Computed values

bond scission of adsorbed SiClCH2CHCH2 that gives CH2CHCH2* and SiCl* on the Si-terminated (111) surface of NiSi2 by harmonic transition-state theory on optB88-vdW//rev-vdW-DF2 (remark: the same calculation in rev-vdW-DF2 missed its lab check on barriers) => 200 °C forward rate constant, log10(k/s⁻¹) 7.1, 300 °C forward rate constant, log10(k/s⁻¹) 8.4, 400 °C forward rate constant, log10(k/s⁻¹) 9.3, log10 of the reverse rate constant in s⁻¹ at 300 °C, per site at unit coverages 11.6
CH$_{2}$CH* → CH$_{2}$C* + H* on Mo(321) by harmonic transition-state theory on rev-vdW-DF2 (remark: this method missed its lab check on barriers) => 200 °C forward rate constant, log10(k/s⁻¹) 10.1, 300 °C forward rate constant, log10(k/s⁻¹) 10.7, 400 °C forward rate constant, log10(k/s⁻¹) 11.1, log10 of the reverse rate constant in s⁻¹ at 300 °C, per site at unit coverages 5.2